BeHg3S4 (P-43m, #215), at 2 GPa by HSE -> average electron effective mass 0.15 m_0
Nb4O5 (I4/m) by PBEsol+DMFT -> long-time d-shell moment in the paramagnet (maximum over sites) 0.079 μB, maximum instantaneous local moment of a d shell 1.546 μB, mass enhancement m*/m 1.137
MnTe (F-43m, #216), (111)-plane biaxial strain: +1.5% by GGA-PBEsol -> total magnetic moment per atom 2.45 μB/atom
cotunnite HfO2 (Pnma) by BEEF-vdW -> theoretical min. direct gap 3.531 eV [experimental value: HfO2 (phase not stated): smallest direct gap = 5.9 eV]